Calculations on a Zn atom (bonded to 4 O; 3.81 Å from the defect) at interstitial H (charge -1; as a hydroxyl; nearest metals In at 2.6 Å, Zn at 2.7 Å, In at 2.7 Å, Zn at 2.9 Å and Zn at 2.9 Å) in amorphous In-Zn mixed oxide with a molar In-to-Zn ratio of 1:3 with r2SCAN (remark: such values missed their lab check; a learned potential made the glass; it may ionize in a larger cell; metals trap two of the electrons, and in HSE06 such forms are almost never as stable as charge +1; includes a lasting rearrangement of the glass) yield a C_Q(⁶⁷Zn) of 21.9 MHz and a quadrupole asymmetry parameter η of 0.20.
With LAK on r2SCAN geometries, we obtain for a Zn atom (with a share of the trapped electrons; neighbours O at 1.97, 1.98 and 2.12 Å; nearest metal Zn at 2.49 Å; 1.86 Å from the defect) at an O vacancy (charge 0; the missing O was bonded to 1 Ga and 3 Zn; nearest metals Zn at 1.4 Å, Zn at 1.8 Å, Zn at 1.9 Å, Ga at 3.0 Å and Zn at 3.4 Å) in amorphous Ga-Zn mixed oxide with a molar Ga-to-Zn ratio of 1:5 (remark: such values missed their lab check; a learned potential made the glass; includes a lasting rearrangement of the glass) a C_Q(⁶⁷Zn) of 18.7 MHz and a quadrupole asymmetry parameter η of 0.75.
Calculations on a Zn atom (bonded to 4 O at 1.97 to 2.06 Å) in amorphous Ga-Zn mixed oxide with a molar Ga-to-Zn ratio of 1:2 (melt-quench model no. 3, without defects) with r2SCAN (remark: such values missed their lab check; a learned potential made the glass) yield a C_Q(⁶⁷Zn) of 17.1 MHz and a quadrupole asymmetry parameter η of 0.78.
With LAK on r2SCAN geometries, we obtain for a Zn atom (bonded to 4 O; 3.01 Å from the defect) at an O vacancy holding one H (charge -1; as H on metal; the missing O was bonded to 1 In and 2 Zn; nearest metals Zn at 1.9 Å, Zn at 2.0 Å, In at 2.4 Å, In at 2.7 Å and Zn at 2.8 Å) in amorphous indium gallium zinc oxide with an atomic ratio of In:Ga:Zn = 5:1:6 (remark: such values missed their lab check; a learned potential made the glass; metals trap two of the electrons, and in HSE06 such forms are almost never as stable as charge +1) a C_Q(⁶⁷Zn) of 28.2 MHz.
Calculations on a Zn atom (bonded to 5 O; 2.98 Å from the defect) at interstitial H (charge -1; as H on metal; nearest metals Zn at 1.7 Å, Ga at 1.8 Å, In at 2.6 Å, Ga at 3.0 Å and Zn at 3.0 Å) in amorphous indium gallium zinc oxide with an atomic ratio of In:Ga:Zn = 2:1:3 with r2SCAN (remark: such values missed their lab check; a learned potential made the glass; usually not the lowest form at this charge) yield a C_Q(⁶⁷Zn) of 11.7 MHz and a quadrupole asymmetry parameter η of 0.24.
With r2SCAN, we obtain for a Zn atom (neighbours O at 1.90, 1.94 and 2.05 Å; H at 1.68 Å; nearest metal Zn at 2.74 Å; 1.68 Å from the defect) at an O vacancy holding two H (charge +2; as one H on metal and a hydroxyl; the missing O was bonded to 1 In, 1 Ga and 2 Zn; nearest metals Zn at 2.0 Å, Zn at 2.0 Å, In at 2.2 Å, Ga at 2.4 Å and Zn at 3.4 Å) in amorphous indium gallium zinc oxide with an atomic ratio of In:Ga:Zn = 1:1:2 (remark: such values missed their lab check; a learned potential made the glass) a C_Q(⁶⁷Zn) of 19.7 MHz and a quadrupole asymmetry parameter η of 0.50.
Calculations on a Zn atom (bonded to 5 O; to 4 O without the defect; 3.31 Å from the defect) at interstitial H (charge +1; as a hydroxyl; nearest metals Zn at 2.4 Å, Zn at 2.4 Å, Zn at 2.5 Å, Zn at 2.6 Å and In at 2.6 Å) in amorphous In-Zn oxide (In:Zn = 1:2) with LAK on r2SCAN geometries (remark: such values missed their lab check; a learned potential made the glass) yield a C_Q(⁶⁷Zn) of -21.7 MHz.
With r2SCAN, we obtain for a Zn atom (bonded to 4 O at 1.92 to 2.03 Å) (the 3rd highest in coupling of 3 such) in amorphous In-Zn mixed oxide with a molar In-to-Zn ratio of 1:1 (melt-quench model no. 7, without defects) (remark: such values missed their lab check; a learned potential made the glass) a C_Q(⁶⁷Zn) of -21.0 MHz and a quadrupole asymmetry parameter η of 0.71.
With r2SCAN, we obtain for a Zn atom (bonded to 4 O; 2.84 Å from the defect) at interstitial H (charge -1; as H on metal; nearest metals Zn at 1.6 Å, Zn at 1.7 Å, Zn at 2.8 Å, Zn at 2.8 Å and Ga at 2.9 Å) in amorphous indium gallium zinc oxide with an atomic ratio of In:Ga:Zn = 1:3:6 (remark: such values missed their lab check; a learned potential made the glass; usually not the lowest form at this charge; includes a lasting rearrangement of the glass) a C_Q(⁶⁷Zn) of 13.5 MHz and a quadrupole asymmetry parameter η of 0.85.
Calculations on a Zn atom (bonded to 4 O; 2.50 Å from the defect) at an O vacancy holding two H (charge 0; as two H on metals; the missing O was bonded to 2 Ga and 1 Zn; nearest metals Ga at 1.8 Å, Zn at 2.0 Å, Zn at 3.0 Å, Zn at 3.1 Å and Ga at 3.2 Å) in amorphous Ga-Zn mixed oxide with a molar Ga-to-Zn ratio of 1:1 with r2SCAN (remark: such values missed their lab check; a learned potential made the glass; includes a lasting rearrangement of the glass) yield a C_Q(⁶⁷Zn) of 16.7 MHz and a quadrupole asymmetry parameter η of 0.85.
With LAK on r2SCAN geometries, we obtain for a Zn atom (bonded to 4 O; 2.27 Å from the defect) at interstitial H (charge -1; as a hydroxyl; nearest metals Zn at 2.3 Å, Zn at 2.3 Å, Zn at 2.5 Å, Zn at 2.5 Å and In at 2.6 Å) in amorphous In-Zn oxide (In:Zn = 1:5) (remark: such values missed their lab check; a learned potential made the glass; it may ionize in a larger cell; metals trap two of the electrons, and in HSE06 such forms are almost never as stable as charge +1) a C_Q(⁶⁷Zn) of -6.2 MHz.
Calculations on a Zn atom (bonded to 4 O; 3.16 Å from the defect) at an O vacancy with one H 4.4 Å away (charge +1; as H on metal; the missing O was bonded to 2 Ga and 1 Zn; the metals nearest to the vacant site are Ga at 1.8 Å, Ga at 2.0 Å, Zn at 2.7 Å, Zn at 2.9 Å and Zn at 3.2 Å) in a-InGaZnO4 model prepared by cooling at 3 K/ps with LAK on r2SCAN geometries (remark: such values missed their lab check; a learned potential made the glass) yield a C_Q(⁶⁷Zn) of -18.9 MHz.
With HSE06 on r2SCAN geometries, we obtain for a Zn atom (bonded to 4 O at 1.96 to 2.05 Å) in amorphous indium gallium zinc oxide with an atomic ratio of In:Ga:Zn = 3:2:1 (melt-quench model no. 6, without defects) (remark: such values missed their lab check; a learned potential made the glass) a C_Q(⁶⁷Zn) of 14.3 MHz.
With r2SCAN, we obtain for a Zn atom (bonded to 4 O; 2.97 Å from the defect) at an O vacancy (charge 0; the missing O was bonded to 3 In and 1 Ga; nearest metals In at 1.5 Å, Ga at 1.8 Å, In at 2.3 Å, In at 2.4 Å and Zn at 3.0 Å) in amorphous In-Ga-Zn oxide (In:Ga:Zn = 3:1:2) (remark: such values missed their lab check; a learned potential made the glass; it may ionize in a larger cell) a C_Q(⁶⁷Zn) of 26.7 MHz and a quadrupole asymmetry parameter η of 0.56.
Calculations on a Zn atom (bonded to 3 O; to 4 O without the defect; 3.52 Å from the defect) at an O vacancy with one H 6.0 Å away (charge -1; as H on metal; the missing O was bonded to 1 In and 2 Ga; the metals nearest to the vacant site are In at 2.0 Å, Zn at 2.3 Å, Ga at 2.5 Å, Ga at 3.0 Å and In at 3.1 Å) in amorphous indium gallium zinc oxide with an atomic ratio of In:Ga:Zn = 2:3:1 with r2SCAN (remark: such values missed their lab check; a learned potential made the glass; it may ionize in a larger cell; metals trap two of the electrons, and in HSE06 such forms are almost never as stable as charge +1) yield a C_Q(⁶⁷Zn) of 55.9 MHz and a quadrupole asymmetry parameter η of 0.21.
With HSE06 on r2SCAN geometries, we obtain for a Zn atom (bonded to 4 O at 1.88 to 2.08 Å) in amorphous In-Zn mixed oxide with a molar In-to-Zn ratio of 2:1 (melt-quench model no. 4, without defects) (remark: such values missed their lab check; a learned potential made the glass) a C_Q(⁶⁷Zn) of 22.9 MHz.